Relaxed structures from a DFT study of Cl substituting for Co at the coincidence interface of B20 CoSi(001) with bcc Ta(110)

They can include metastable forms and reference structures, such as a clean host or a free molecule. Learned potentials proposed many of the starting structures, and made any amorphous part.

A periodic cell (ClCo71Si72Ta60), relaxed in r2SCAN with the first 39 atoms held:
204
Lattice="8.7644 0 0 -4.3822 13.1466 0 -0.8282 -0.6811 22.8936" pbc="T T T"
Ta 6.814 1.23 19.333
Ta 3.39 11.872 19.344
Ta 4.036 1.223 19.433
Ta 3.067 3.836 19.439
Ta -1.591 9.248 19.395
Ta 0.177 3.867 19.543
Ta 2.211 6.533 19.49
Ta -0.606 6.578 19.518
Ta 4.35 9.303 19.473
Ta -2.513 11.923 19.539
Ta 1.364 9.167 19.638
Ta 0.454 11.748 19.551
Ta 1.081 1.313 19.651
Ta 6.048 3.891 19.733
Ta 5.11 6.6 19.804
Co 3.717 -0.098 21.542
Co -0.499 -0.012 21.451
Si -1.279 2.252 21.52
Si 2.817 10.682 21.502
Si -1.36 10.786 21.539
Si 2.891 2.192 21.569
Co 3.928 4.419 21.622
Co 3.657 8.494 21.63
Co -0.564 8.584 21.593
Co -0.596 4.449 21.699
Si 6.008 -0.083 21.807
Si -1.608 6.481 21.771
Si 2.978 6.429 21.852
Si -2.849 8.643 21.866
Si 1.578 -0.127 22.225
Co 5.139 2.089 22.169
Si 1.641 4.307 22.166
Co -3.723 10.828 22.197
Co 0.769 2.182 22.435
Si 5.997 4.259 22.443
Co 0.708 6.452 22.447
Si 1.542 8.58 22.363
Co 0.722 10.879 22.38
Co 5.092 6.525 22.614
Co 8.106 1.851 0.706
Co -0.682 10.579 0.745
Si -4.164 12.857 0.734
Co 3.761 1.867 0.764
Co 3.743 10.612 0.787
Si 0.232 12.842 0.822
Si 0.239 4.091 0.908
Si 4.654 4.057 0.856
Co 3.734 6.162 0.94
Si 0.205 8.458 0.901
Co -0.652 6.242 0.953
Si 4.608 8.473 0.975
Si 5.995 1.868 1.548
Si 1.598 1.883 1.617
Si -2.796 10.651 1.574
Si 1.581 10.661 1.632
Co -1.93 12.789 1.643
Co 6.841 4.008 1.742
Si 1.591 6.251 1.71
Co 2.488 12.792 1.683
Co 2.495 4.01 1.751
Si 5.978 6.261 1.778
Co -1.903 8.417 1.811
Co 2.449 8.406 1.758
Co 0.276 0.572 2.931
Co 4.664 0.576 2.946
Si -0.59 2.693 3.024
Si 3.804 2.698 3.041
Co 4.663 4.918 3.046
Co 0.271 9.355 3.007
Co 4.654 9.359 3.028
Si -0.609 11.487 2.992
Si 3.787 11.495 3.007
Co 0.281 4.932 3.051
Si -0.596 7.096 3.119
Si 3.774 7.084 3.102
Si 2.423 0.531 3.808
Si 6.805 0.533 3.814
Co 5.934 2.748 3.912
Co 1.546 2.752 3.901
Si 2.426 4.88 3.896
Si 6.806 4.874 3.905
Si -1.977 9.294 3.877
Si 2.402 9.29 3.864
Co -2.84 11.543 3.868
Co 1.536 11.542 3.876
Co 1.546 7.126 3.95
Co 5.917 7.126 3.965
Co -0.643 10.624 5.15
Co -0.647 1.847 5.18
Co 3.741 1.844 5.183
Co -0.652 6.202 5.229
Co 3.734 6.205 5.23
Si 0.216 8.455 5.235
Si 4.593 8.462 5.234
Co 3.718 10.626 5.151
Si -4.16 12.86 5.191
Si 0.231 12.87 5.199
Si 0.235 4.066 5.276
Si 4.614 4.062 5.282
Si 1.61 1.907 6.048
Si -2.793 10.659 5.985
Si 1.585 10.662 6.02
Co -1.91 12.828 6.045
Si 5.987 1.892 6.059
Co 6.848 4.03 6.148
Si 1.598 6.253 6.086
Si 5.969 6.254 6.105
Co -1.918 8.38 6.092
Co 2.464 8.407 6.087
Co 2.458 12.799 6.068
Co 2.473 4.017 6.154
Co 0.289 0.603 7.312
Co 0.287 9.326 7.327
Co 4.642 9.356 7.309
Si -0.573 11.517 7.341
Co 4.666 0.586 7.364
Co 4.672 4.947 7.431
Co 0.277 4.954 7.424
Si 3.747 11.482 7.404
Si -0.576 2.741 7.47
Si 3.779 2.7 7.519
Si -0.621 7.055 7.496
Si 3.804 7.117 7.475
Co -2.851 11.511 8.132
Si 2.464 0.534 8.215
Si 6.807 0.496 8.225
Si -2.003 9.259 8.158
Si 2.434 9.303 8.181
Co 5.928 2.713 8.313
Si -1.949 4.897 8.315
Si 2.413 4.897 8.301
Co 1.558 7.119 8.278
Co 1.519 11.57 8.308
Co 1.542 2.776 8.362
Co 5.908 7.169 8.366
Co -0.684 10.573 9.364
Si 0.311 -0.255 9.46
Co 3.737 10.604 9.545
Co -0.617 1.78 9.563
Co 3.755 6.214 9.607
Si 0.19 8.39 9.606
Co 3.765 1.775 9.726
Si 4.607 4.013 9.755
Co -0.632 6.158 9.775
Si 0.294 12.754 10.043
Si 0.263 4.039 10.098
Si 4.627 8.442 10.185
Si -2.745 10.584 10.187
Co 2.373 8.492 10.32
Si 1.291 10.419 10.279
Co -1.974 12.641 10.269
Si 1.556 1.728 10.425
Si 6.099 1.711 10.416
Co 6.738 3.959 10.443
Co -1.86 8.507 10.442
Co 2.517 4.02 10.525
Si 5.91 6.228 10.46
Si 1.688 6.325 10.46
Cl 3.336 11.76 11.421
Ta -0.733 10.498 12.203
Ta 0.26 7.793 12.33
Ta 0.398 0.239 12.363
Ta 3.147 0.163 12.443
Ta -0.792 2.626 12.4
Ta 4.168 5.225 12.351
Ta 5.914 0.05 12.47
Ta 5.037 2.732 12.509
Ta 3.223 7.698 12.504
Ta -3.638 10.319 12.527
Ta -1.634 5.208 12.564
Ta 1.151 5.2 12.647
Ta -2.659 7.764 12.629
Ta 2.177 2.74 12.667
Ta 2.081 10.157 12.682
Ta -2.451 11.827 14.726
Ta 0.465 11.777 14.728
Ta 1.117 1.324 14.837
Ta 4.056 1.317 14.835
Ta 6.938 1.308 14.778
Ta -1.602 9.208 14.804
Ta 3.41 11.812 14.838
Ta 0.179 3.922 14.916
Ta 6.059 3.926 14.91
Ta 3.173 3.969 14.934
Ta 2.21 6.523 14.934
Ta 5.123 6.518 14.906
Ta -0.701 6.57 14.878
Ta 1.264 9.072 14.922
Ta 4.234 9.154 14.859
Ta 2.968 -0.051 17.108
Ta 0.073 -0.008 17.114
Ta 5.862 -0.041 17.07
Ta -3.456 10.516 17.134
Ta -0.551 10.526 17.102
Ta -0.844 2.597 17.15
Ta 2.082 2.571 17.186
Ta 5.026 2.633 17.215
Ta 1.2 5.241 17.203
Ta -2.622 7.842 17.209
Ta 0.312 7.896 17.216
Ta 3.247 7.871 17.219
Ta 2.352 10.482 17.168
Ta -1.709 5.222 17.272
Ta 4.167 5.273 17.279

A periodic cell (Co72Si72Ta60), relaxed in r2SCAN with the first 39 atoms held:
204
Lattice="8.7644 0 0 -4.3822 13.1466 0 -0.8282 -0.6811 22.8936" pbc="T T T"
Ta 6.814 1.23 19.333
Ta 3.39 11.872 19.344
Ta 4.036 1.223 19.433
Ta 3.067 3.836 19.439
Ta -1.591 9.248 19.395
Ta 0.177 3.867 19.543
Ta 2.211 6.533 19.49
Ta -0.606 6.578 19.518
Ta 4.35 9.303 19.473
Ta -2.513 11.923 19.539
Ta 1.364 9.167 19.638
Ta 0.454 11.748 19.551
Ta 1.081 1.313 19.651
Ta 6.048 3.891 19.733
Ta 5.11 6.6 19.804
Co 3.717 -0.098 21.542
Co -0.499 -0.012 21.451
Si -1.279 2.252 21.52
Si 2.817 10.682 21.502
Si -1.36 10.786 21.539
Si 2.891 2.192 21.569
Co 3.928 4.419 21.622
Co 3.657 8.494 21.63
Co -0.564 8.584 21.593
Co -0.596 4.449 21.699
Si 6.008 -0.083 21.807
Si -1.608 6.481 21.771
Si 2.978 6.429 21.852
Si -2.849 8.643 21.866
Si 1.578 -0.127 22.225
Co 5.139 2.089 22.169
Si 1.641 4.307 22.166
Co -3.723 10.828 22.197
Co 0.769 2.182 22.435
Si 5.997 4.259 22.443
Co 0.708 6.452 22.447
Si 1.542 8.58 22.363
Co 0.722 10.879 22.38
Co 5.092 6.525 22.614
Co 8.102 1.857 0.708
Co -0.687 10.583 0.747
Si -4.168 12.862 0.735
Co 3.755 1.872 0.767
Co 3.738 10.616 0.789
Si 0.228 12.847 0.823
Si 0.235 4.096 0.911
Si 4.649 4.063 0.859
Co 3.728 6.167 0.943
Si 0.2 8.462 0.903
Co -0.658 6.247 0.956
Si 4.604 8.476 0.977
Si 1.592 1.891 1.621
Si 5.989 1.877 1.552
Si -2.802 10.659 1.578
Si 1.575 10.668 1.634
Co -1.936 12.798 1.646
Co 6.836 4.017 1.748
Si 1.584 6.26 1.715
Co 2.482 12.801 1.684
Co 2.487 4.019 1.756
Si 5.972 6.269 1.783
Co -1.909 8.424 1.815
Co 2.443 8.414 1.762
Co 0.267 0.586 2.933
Co 4.652 0.589 2.948
Si -0.6 2.705 3.033
Si 3.793 2.71 3.047
Co 0.261 9.366 3.01
Co 4.647 9.369 3.03
Si -0.619 11.498 2.995
Si 3.779 11.507 3.01
Co 0.27 4.944 3.056
Co 4.654 4.93 3.051
Si -0.605 7.107 3.126
Si 3.766 7.095 3.107
Si 2.411 0.545 3.814
Si 6.795 0.549 3.815
Co 1.532 2.768 3.914
Co 5.921 2.766 3.916
Si 2.414 4.896 3.903
Si 6.798 4.892 3.913
Si -1.986 9.308 3.883
Si 2.392 9.302 3.868
Co -2.85 11.56 3.874
Co 1.522 11.555 3.877
Co 1.535 7.141 3.958
Co 5.909 7.143 3.972
Co -0.658 1.864 5.194
Co 3.717 1.863 5.192
Co -0.663 6.227 5.243
Co 3.718 6.225 5.24
Si 0.202 8.474 5.247
Si 4.582 8.477 5.241
Co -0.658 10.641 5.156
Co 3.709 10.64 5.151
Si -4.168 12.882 5.202
Si 0.213 12.888 5.202
Si 0.221 4.089 5.288
Si 4.598 4.083 5.289
Si -2.801 10.683 5.995
Si 1.573 10.68 6.016
Si 1.582 1.924 6.071
Si 5.967 1.918 6.059
Si 1.581 6.28 6.104
Si 5.962 6.283 6.115
Co -1.928 8.405 6.118
Co 2.449 8.425 6.095
Co 2.441 12.828 6.052
Co -1.93 12.851 6.058
Co 2.451 4.044 6.165
Co 6.837 4.056 6.155
Co 0.266 9.36 7.341
Co 4.663 9.368 7.313
Co 0.254 0.603 7.357
Co 4.636 0.62 7.366
Co 0.261 4.986 7.443
Co 4.656 4.979 7.434
Si -0.598 11.54 7.357
Si 3.75 11.509 7.369
Si 3.75 2.732 7.519
Si -0.593 2.762 7.484
Si -0.623 7.102 7.536
Si 3.791 7.143 7.484
Si 6.784 0.538 8.196
Si 2.418 0.564 8.225
Si -1.991 9.311 8.202
Si 2.39 9.322 8.184
Co -2.868 11.554 8.156
Co 1.508 11.613 8.249
Co 5.907 2.761 8.296
Si -1.957 4.94 8.32
Si 2.397 4.933 8.315
Co 1.538 7.168 8.315
Co 1.513 2.806 8.374
Co 5.91 7.202 8.377
Co -0.636 10.641 9.421
Co 3.752 10.561 9.421
Co -0.671 1.791 9.575
Co 3.747 6.255 9.623
Si -4.233 12.779 9.649
Co 3.715 1.828 9.717
Si 0.233 8.524 9.703
Si 4.584 4.046 9.752
Co -0.632 6.211 9.803
Si 0.263 12.824 9.959
Si 0.243 4.069 10.095
Si 4.646 8.472 10.06
Si -2.779 10.661 10.214
Si 1.491 10.677 10.335
Co -1.973 12.692 10.26
Si 1.487 1.711 10.421
Si 6.021 1.769 10.371
Co 6.722 3.983 10.436
Co 2.397 8.569 10.386
Co 2.494 4.046 10.524
Si 5.907 6.251 10.469
Si 1.683 6.375 10.478
Co -1.863 8.574 10.485
Co 3.412 11.585 11.437
Ta -0.691 10.492 12.178
Ta 6.037 -0.013 12.341
Ta 0.376 0.127 12.351
Ta 3.188 0.146 12.417
Ta -0.789 2.591 12.357
Ta 4.188 5.19 12.357
Ta 0.286 7.777 12.377
Ta 5.057 2.721 12.515
Ta 3.266 7.655 12.511
Ta -1.608 5.185 12.562
Ta 1.18 5.18 12.644
Ta -3.61 10.238 12.551
Ta 2.187 2.71 12.65
Ta -2.614 7.712 12.654
Ta 2.12 10.135 12.764
Ta 6.964 1.285 14.736
Ta -2.42 11.804 14.702
Ta 0.495 11.769 14.678
Ta 3.444 11.806 14.679
Ta 1.137 1.291 14.829
Ta 4.077 1.288 14.809
Ta -1.584 9.177 14.822
Ta 0.194 3.882 14.903
Ta 3.178 3.934 14.929
Ta 6.076 3.9 14.909
Ta -0.68 6.534 14.899
Ta 2.232 6.503 14.941
Ta 5.14 6.485 14.922
Ta 4.252 9.125 14.876
Ta 1.279 9.05 14.962
Ta 5.88 -0.051 17.045
Ta 2.982 -0.058 17.097
Ta 0.085 -0.023 17.084
Ta -0.828 2.57 17.142
Ta -3.437 10.508 17.133
Ta -0.54 10.518 17.099
Ta 2.09 2.553 17.187
Ta 5.037 2.607 17.205
Ta 1.209 5.221 17.203
Ta -2.618 7.833 17.219
Ta 0.314 7.882 17.233
Ta 3.251 7.863 17.23
Ta 2.371 10.484 17.16
Ta -1.702 5.196 17.275
Ta 4.176 5.254 17.28

A periodic cell (ClCo71Si72Ta60), relaxed in r2SCAN with the first 39 atoms held:
204
Lattice="8.7644 0 0 -4.3822 13.1466 0 -0.8282 -0.6811 22.8936" pbc="T T T"
Ta 6.814 1.23 19.333
Ta 3.39 11.872 19.344
Ta 4.036 1.223 19.433
Ta 3.067 3.836 19.439
Ta -1.591 9.248 19.395
Ta 0.177 3.867 19.543
Ta 2.211 6.533 19.49
Ta -0.606 6.578 19.518
Ta 4.35 9.303 19.473
Ta -2.513 11.923 19.539
Ta 1.364 9.167 19.638
Ta 0.454 11.748 19.551
Ta 1.081 1.313 19.651
Ta 6.048 3.891 19.733
Ta 5.11 6.6 19.804
Co 3.717 -0.098 21.542
Co -0.499 -0.012 21.451
Si -1.279 2.252 21.52
Si 2.817 10.682 21.502
Si -1.36 10.786 21.539
Si 2.891 2.192 21.569
Co 3.928 4.419 21.622
Co 3.657 8.494 21.63
Co -0.564 8.584 21.593
Co -0.596 4.449 21.699
Si 6.008 -0.083 21.807
Si -1.608 6.481 21.771
Si 2.978 6.429 21.852
Si -2.849 8.643 21.866
Si 1.578 -0.127 22.225
Co 5.139 2.089 22.169
Si 1.641 4.307 22.166
Co -3.723 10.828 22.197
Co 0.769 2.182 22.435
Si 5.997 4.259 22.443
Co 0.708 6.452 22.447
Si 1.542 8.58 22.363
Co 0.722 10.879 22.38
Co 5.092 6.525 22.614
Co 8.102 1.849 0.704
Co -0.685 10.573 0.742
Si -4.168 12.854 0.729
Co 3.757 1.867 0.763
Co 3.741 10.607 0.785
Si 0.229 12.839 0.818
Si 0.235 4.089 0.908
Si 4.65 4.056 0.857
Co 3.732 6.159 0.941
Si 0.202 8.452 0.902
Co -0.654 6.239 0.954
Si 4.605 8.466 0.975
Si 5.991 1.865 1.545
Si 1.593 1.88 1.614
Si -2.8 10.642 1.572
Si 1.577 10.652 1.629
Co -1.934 12.783 1.635
Co 6.838 4.006 1.743
Si 1.588 6.246 1.713
Co 2.485 12.787 1.677
Co 2.489 4.008 1.753
Si 5.975 6.255 1.781
Co -1.905 8.406 1.812
Co 2.446 8.397 1.758
Co 0.268 0.567 2.923
Co 4.655 0.571 2.937
Si -0.597 2.688 3.023
Si 3.796 2.695 3.038
Co 0.268 9.341 3.008
Co 4.653 9.345 3.029
Si -0.615 11.476 2.981
Si 3.781 11.484 3
Co 0.274 4.927 3.054
Co 4.658 4.912 3.051
Si -0.598 7.085 3.126
Si 3.771 7.075 3.11
Si 2.413 0.522 3.797
Si 6.796 0.527 3.804
Co 1.535 2.746 3.902
Co 5.925 2.744 3.906
Si 2.417 4.873 3.906
Si 6.801 4.865 3.914
Si -1.98 9.277 3.877
Si 2.398 9.273 3.863
Co -2.847 11.532 3.857
Co 1.528 11.529 3.863
Co 1.545 7.112 3.962
Co 5.916 7.114 3.975
Co -0.652 10.61 5.13
Co 3.72 10.604 5.139
Co -0.66 1.835 5.177
Co 3.722 1.838 5.174
Co -0.65 6.19 5.242
Co 3.725 6.195 5.242
Si 0.211 8.435 5.246
Si 4.594 8.447 5.244
Si -4.168 12.847 5.18
Si 0.22 12.863 5.176
Si 0.225 4.058 5.284
Si 4.603 4.052 5.287
Si 1.588 1.883 6.043
Si 5.963 1.887 6.047
Si -2.798 10.64 5.972
Si 1.584 10.648 5.992
Co -1.926 12.819 6.024
Co 2.452 12.794 6.034
Si 5.978 6.239 6.119
Si 1.584 6.253 6.131
Co -1.913 8.365 6.107
Co 2.46 8.397 6.099
Co 2.446 4.011 6.163
Co 6.844 4.015 6.164
Co 0.258 0.557 7.319
Co 4.625 0.576 7.34
Co 0.287 9.342 7.316
Co 4.66 9.338 7.325
Si -0.591 11.508 7.299
Co 4.677 4.926 7.421
Si 3.74 11.445 7.379
Si -0.614 2.684 7.46
Si 3.755 2.688 7.508
Co 0.242 4.921 7.475
Si 3.82 7.112 7.461
Si -0.626 7.027 7.569
Co -2.86 11.523 8.102
Si 2.425 0.505 8.216
Si 6.759 0.486 8.174
Si -1.972 9.251 8.174
Si 2.435 9.277 8.203
Co 1.517 11.542 8.19
Co 1.546 2.692 8.329
Co 5.88 2.702 8.316
Si 2.364 4.899 8.311
Co 1.55 7.133 8.347
Si -1.922 4.919 8.391
Co 5.943 7.15 8.404
Co -0.664 10.661 9.357
Co -0.687 1.703 9.546
Co 3.834 6.173 9.533
Si -4.183 12.742 9.531
Si 0.215 8.573 9.611
Co 3.705 10.547 9.595
Co 3.681 1.752 9.763
Si 0.157 3.849 9.771
Si 4.546 3.962 9.783
Si 0.19 12.783 9.859
Si -2.806 10.599 10.11
Si 4.63 8.477 10.256
Si 1.403 10.624 10.264
Co -2.049 12.622 10.304
Si 5.998 1.674 10.408
Si 5.896 6.152 10.441
Co 2.326 8.526 10.387
Co 2.487 12.647 10.356
Si 1.431 1.648 10.46
Co 6.706 3.867 10.454
Co 2.399 4.026 10.48
Co -1.851 8.647 10.465
Si 2.059 6.336 10.649
Cl -0.276 6.213 11.092
Ta -0.626 10.572 12.192
Ta 0.042 -0.058 12.273
Ta -0.782 2.571 12.357
Ta 4.134 5.237 12.365
Ta 5.851 0.045 12.505
Ta 3.003 0.128 12.47
Ta 4.971 2.715 12.511
Ta 0.371 8.024 12.51
Ta -3.502 10.403 12.5
Ta 2.458 10.508 12.497
Ta -2.638 7.794 12.62
Ta 3.292 7.818 12.588
Ta 2.122 2.708 12.655
Ta -1.705 5.17 12.677
Ta 1.219 5.213 12.761
Ta 1.049 1.274 14.788
Ta 4.006 1.305 14.823
Ta 6.915 1.322 14.797
Ta -1.526 9.233 14.799
Ta 1.386 9.207 14.838
Ta -2.447 11.832 14.768
Ta 0.453 11.796 14.757
Ta 3.403 11.845 14.766
Ta 0.161 3.9 14.925
Ta 6.01 3.919 14.934
Ta 3.138 3.967 14.926
Ta 5.14 6.538 14.912
Ta -0.685 6.587 14.939
Ta 4.295 9.203 14.868
Ta 2.223 6.586 14.965
Ta 0.065 0.005 17.105
Ta 2.954 -0.042 17.12
Ta 5.844 -0.032 17.077
Ta -3.435 10.523 17.136
Ta -0.531 10.531 17.106
Ta 2.37 10.49 17.149
Ta -0.854 2.598 17.152
Ta 2.057 2.574 17.181
Ta 5.005 2.636 17.212
Ta 1.198 5.252 17.22
Ta -2.601 7.85 17.209
Ta 0.336 7.919 17.219
Ta 3.262 7.886 17.217
Ta -1.718 5.222 17.287
Ta 4.165 5.285 17.284

A periodic cell (ClCo71Si72Ta60), relaxed in r2SCAN with the first 39 atoms held:
204
Lattice="8.7644 0 0 -4.3822 13.1466 0 -0.8282 -0.6811 22.8936" pbc="T T T"
Ta 6.814 1.23 19.333
Ta 3.39 11.872 19.344
Ta 4.036 1.223 19.433
Ta 3.067 3.836 19.439
Ta -1.591 9.248 19.395
Ta 0.177 3.867 19.543
Ta 2.211 6.533 19.49
Ta -0.606 6.578 19.518
Ta 4.35 9.303 19.473
Ta -2.513 11.923 19.539
Ta 1.364 9.167 19.638
Ta 0.454 11.748 19.551
Ta 1.081 1.313 19.651
Ta 6.048 3.891 19.733
Ta 5.11 6.6 19.804
Co 3.717 -0.098 21.542
Co -0.499 -0.012 21.451
Si -1.279 2.252 21.52
Si 2.817 10.682 21.502
Si -1.36 10.786 21.539
Si 2.891 2.192 21.569
Co 3.928 4.419 21.622
Co 3.657 8.494 21.63
Co -0.564 8.584 21.593
Co -0.596 4.449 21.699
Si 6.008 -0.083 21.807
Si -1.608 6.481 21.771
Si 2.978 6.429 21.852
Si -2.849 8.643 21.866
Si 1.578 -0.127 22.225
Co 5.139 2.089 22.169
Si 1.641 4.307 22.166
Co -3.723 10.828 22.197
Co 0.769 2.182 22.435
Si 5.997 4.259 22.443
Co 0.708 6.452 22.447
Si 1.542 8.58 22.363
Co 0.722 10.879 22.38
Co 5.092 6.525 22.614
Co 8.103 1.854 0.707
Co -0.686 10.581 0.743
Si -4.168 12.861 0.733
Co 3.756 1.87 0.765
Co 3.74 10.615 0.786
Si 0.229 12.846 0.821
Si 0.236 4.091 0.908
Si 4.65 4.058 0.857
Co 3.731 6.163 0.939
Si 0.203 8.459 0.899
Co -0.654 6.243 0.952
Si 4.605 8.474 0.972
Si 5.991 1.872 1.55
Si 1.593 1.887 1.619
Si -2.8 10.656 1.571
Si 1.578 10.666 1.63
Co -1.935 12.795 1.641
Co 6.838 4.01 1.743
Si 1.588 6.253 1.709
Co 2.483 12.8 1.682
Co 2.49 4.013 1.752
Si 5.975 6.262 1.777
Co -1.905 8.42 1.806
Co 2.446 8.409 1.754
Co 0.269 0.58 2.932
Co 4.654 0.585 2.945
Si -0.597 2.697 3.031
Si 3.796 2.703 3.045
Co 4.658 4.921 3.047
Co 0.265 9.36 3.001
Co 4.649 9.365 3.021
Si -0.616 11.494 2.987
Si 3.781 11.504 3.002
Co 0.276 4.934 3.051
Si -0.6 7.099 3.115
Si 3.771 7.089 3.097
Si 2.412 0.537 3.813
Si 6.795 0.543 3.817
Co 1.538 2.758 3.912
Co 5.926 2.755 3.916
Si 2.42 4.886 3.898
Si 6.8 4.88 3.906
Co 1.543 7.133 3.946
Si -1.983 9.303 3.867
Si 2.397 9.296 3.856
Co -2.849 11.555 3.862
Co 1.524 11.551 3.868
Co 5.914 7.134 3.957
Co -0.655 10.63 5.138
Co 3.714 10.635 5.137
Co 3.721 1.85 5.192
Co -0.659 1.856 5.193
Co -0.652 6.209 5.225
Co 3.726 6.219 5.222
Si 0.213 8.462 5.228
Si 4.589 8.473 5.226
Si -4.167 12.873 5.202
Si 0.216 12.881 5.198
Si 0.228 4.072 5.28
Si 4.599 4.062 5.281
Si -2.803 10.67 5.972
Si 1.577 10.667 5.996
Si 1.588 1.907 6.071
Si 5.957 1.913 6.078
Si 1.595 6.269 6.088
Si 5.981 6.275 6.093
Co -1.919 8.392 6.078
Co 2.458 8.42 6.081
Co -1.926 12.846 6.061
Co 2.44 12.827 6.058
Co 2.461 4.022 6.161
Co 6.842 4.038 6.158
Co 0.265 0.591 7.348
Co 0.279 9.332 7.318
Co 4.651 9.367 7.304
Si -0.607 11.504 7.324
Co 4.597 0.595 7.397
Co 0.284 4.961 7.421
Co 4.665 5.001 7.387
Si 3.739 11.471 7.375
Si -0.584 2.744 7.472
Si -0.616 7.068 7.509
Si 3.808 7.158 7.463
Si 3.714 2.688 7.56
Si -1.982 9.256 8.143
Co -2.866 11.529 8.122
Si 6.733 0.537 8.197
Si 2.427 9.31 8.191
Co 1.52 11.54 8.185
Si 2.441 0.576 8.314
Co 5.877 2.745 8.338
Si -1.907 4.909 8.319
Si 2.403 4.925 8.302
Co 1.542 7.154 8.291
Co 5.937 7.17 8.358
Co 1.511 2.757 8.451
Co -0.679 10.592 9.372
Co -0.656 1.77 9.53
Si -4.214 12.72 9.527
Si 4.688 4.325 9.571
Co 3.767 6.357 9.607
Si 0.209 8.469 9.648
Co 3.714 10.554 9.599
Si 0.138 12.788 9.712
Co -0.616 6.166 9.817
Si -2.796 10.529 10.102
Si 0.266 4 10.214
Si 4.609 8.496 10.317
Si 1.374 10.638 10.267
Co -2.052 12.565 10.329
Co 2.463 12.675 10.316
Co 2.33 8.564 10.366
Si 1.3 1.509 10.492
Si 6.181 1.732 10.502
Co 6.69 3.963 10.479
Co 2.582 4.196 10.46
Si 5.948 6.295 10.5
Si 1.691 6.394 10.47
Co -1.851 8.524 10.455
Cl 3.64 2.361 10.915
Ta -0.618 10.484 12.213
Ta 0.016 -0.114 12.317
Ta 4.2 5.226 12.39
Ta 0.331 7.842 12.366
Ta 3.021 0.043 12.517
Ta 5.87 -0.022 12.501
Ta -0.727 2.552 12.462
Ta 3.251 7.739 12.54
Ta -3.494 10.374 12.489
Ta 2.459 10.418 12.487
Ta -1.605 5.192 12.588
Ta 1.175 5.211 12.638
Ta 2.087 2.697 12.698
Ta 5.18 2.695 12.698
Ta -2.626 7.773 12.66
Ta 1.049 1.251 14.826
Ta 6.933 1.282 14.829
Ta 1.366 9.132 14.788
Ta -1.526 9.199 14.811
Ta 0.46 11.736 14.751
Ta -2.442 11.787 14.765
Ta 3.4 11.799 14.757
Ta 4.021 1.254 14.874
Ta 0.208 3.911 14.924
Ta 3.166 3.95 14.929
Ta 2.228 6.546 14.923
Ta 5.134 6.524 14.903
Ta -0.67 6.571 14.878
Ta 4.273 9.167 14.852
Ta 6.091 3.953 14.979
Ta 2.952 -0.062 17.123
Ta 5.845 -0.058 17.089
Ta 0.062 -0.018 17.11
Ta -3.441 10.5 17.132
Ta -0.528 10.506 17.108
Ta 2.367 10.467 17.138
Ta -0.835 2.589 17.167
Ta 2.074 2.569 17.191
Ta 5.023 2.625 17.236
Ta 1.21 5.249 17.204
Ta -2.604 7.842 17.204
Ta 0.337 7.899 17.202
Ta 3.259 7.877 17.212
Ta -1.702 5.223 17.285
Ta 4.167 5.279 17.277
